At the r²SCAN+rVV10 level, BeSrI₄ (space group P2₁/c, No. 14) shows a formation energy from the elements of -1.29 eV/atom.
According to HSE06+D3, plumbous bromide (space group P3̄m1, No. 164) has a formation energy from the elements of -0.94 eV/atom. Experiment gives PbBr2 (orthorhombic, Pnma) a formation enthalpy of -278.7 kJ/mol (298 K).
According to r2SCAN, Ni2BeGe (space group Fm-3m) has a formation energy from the elements of -0.28 eV/atom.
According to PBEsol, Hg₂Zr₂Hf₃C₂N₂ (space group R3̄m, No. 166) has a formation energy from the elements of -1.16 eV/atom.